Simulation summary

| Formula | Symmetry | Method | Result |
|---|---|---|---|
| EuPtZn2Ge | I4mm | r2SCAN meta-GGA | volume 19.2 Å³ per atom |
| monoclinic As3NS4Br2 | Cm | r2SCAN+D4 | volume 26.7 Å³ per atom |
| monoclinic Li2Y2MoO5 | C2/c | r2SCAN+U | net magnetic moment 0.00 μB per atom |
| fergusonite YNbO4 | C2/c | HSE06 hybrid DFT | formation energy -3.30 eV per atom |